DFT results

(100)-oriented Zn<sub>2</sub>BeTe<sub>3</sub> surface (No. 44), 4.2 Å thick film by HSE12 => ionization energy 6.1 eV
(11-20)-oriented AlCdSbSe surface (No. 160), 10.8 Å thick film by r2SCAN+D4 => ionization energy 5.4 eV
(100)-oriented PuOF surface (No. 129), 3.9 Å thick film by r²SCAN => ionization energy 2.5 eV
(11-20)-oriented Fe<sub>3</sub>Ti<sub>2</sub>Sb<sub>2</sub> surface (No. 160), 4.2 Å thick film by r2SCAN+rVV10 => ionization energy 4.2 eV